Computed values

## HgAu2S2 (space group C2/m)
r2SCAN+rVV10 results
hole mass (at 3° from a): 0.41 m_e
hole mass (along b): 0.88 m_e
hole mass (at 3° from the normal to the ab plane): 4.4 m_e

## bismuth arsenate (BiAsO₄) (space group I4₁/amd)
r²SCAN results
hole mass (in the ab plane): 0.67 m_e
hole mass (along c): 5.5 m_e

## rubidium potassium zinc antimonide RbKZn₂Sb₂ (space group P3̄m1)
r2SCAN+rVV10 results
hole mass (in the ab plane): 0.23 m_e
hole mass (along c): 4.7 m_e

## rubidium potassium titanium chloride Rb₂KTiCl₆ (space group Immm)
r2SCAN+U+rVV10 results
hole mass (along c): 4.5 m_e
hole mass (along a): 5.6 m_e
hole mass (along b): 9.5 m_e

## K₂SiO₂S (space group P1̄)
r²SCAN results
hole mass (at 24° from c): 3.2 m_e
hole mass (at 20° from [1−10]): 4.7 m_e
hole mass (at 13° from [11−1]): 27 m_e

## TlBr2Cl (space group Pnna)
r2SCAN+rVV10 results
hole mass (along b): 2.8 m_e
hole mass (along a): 4.5 m_e
hole mass (along c): 5.2 m_e

## lithium hexafluoroarsenate (LiAsF₆) (space group R3̄)
r²SCAN results
hole mass (in the ab plane): 26 m_e
hole mass (along c): 27 m_e

## Ga2ZrBr6 (space group P21/c)
r2SCAN+rVV10 results
hole mass (at 16° from a): 0.97 m_e
hole mass (along b): 3.2 m_e
hole mass (at 16° from the normal to the ab plane): 3.2 m_e

## KSbP₂S₆ (space group P2₁)
r²SCAN results
hole mass (at 22° from a): 1.5 m_e
hole mass (at 12° from [101]): 2.0 m_e
hole mass (along b): 3.6 m_e

## thallium manganese scandium bromide TlMnScBr₆ (space group P3̄1c)
r2SCAN+U+rVV10 results
hole mass (in the ab plane): 1.7 m_e
hole mass (along c): 2.2 m_e

## rubidium mercury oxide Rb₂HgO (space group Cm)
r2SCAN+rVV10 results
hole mass (along b): 0.96 m_e
hole mass (along c): 2.0 m_e
hole mass (normal to the bc plane): 16 m_e

## ScIrO4 (space group P21/c)
r²SCAN results
hole mass (at 5° from c): 3.1 m_e
hole mass (along b): 5.2 m_e
hole mass (at 5° from the normal to the bc plane): 9.1 m_e